DFT results

formula  symmetry  method  remark  CBM effective mass [m_0]
KIrSe2  R3m  mBEEF  -  0.38
LaBiScAlO6  R3  r²SCAN  -  0.47
Sr2ZnO3  Imm2  HLE17  -  0.46
Na$_{2}$MgZrSe$_{4}$  P2/m, No. 10  mTASK  doubtful  0.60
Na$_{2}$LiRhH$_{6}$  Fm$\bar{3}$m, No. 225  r2SCAN+D3(BJ)-ATM  -  0.68
BaMgS$_{2}$  Pmmn, No. 59  GGA-PBEsol  -  0.49
Hf$_{2}$Ni$_{2}$GaSb  I$\bar{4}$2d, No. 122  r²SCAN  -  0.58
Na$_{2}$CuPS$_{4}$  I$\bar{4}$, No. 82  GGA-PBEsol  doubtful  0.31
Ba$_{2}$SrBr$_{6}$  P$\bar{6}$2m, No. 189  r²SCAN  -  0.55
ordered ZnSn$_{0.5}$Si$_{0.5}$N$_{2}$  I$\bar{4}$, No. 82  DFT-LDA  -  0.23
CaZrSiGeO$_{7}$  P1, No. 1  GGA-PBEsol  -  0.57
ZnInF$_{5}$  C2/c, No. 15  r²SCAN  -  0.45
ordered AlSe$_{0.25}$S$_{0.75}$  Cm, No. 8  rVV10  doubtful  0.46
H6O2ICl  R3m  vdW-DF-C09  doubtful: it relaxed to a cell whose proportions differ from the given one's by over 8%  0.35
MgAu2S4  I41/a  GGA-PBEsol  doubtful: two programs disagree under PBEsol  0.98
CsKLiBi  R3m  SCAN+rVV10  doubtful: the gap is so narrow that the bands may be inverted  0.09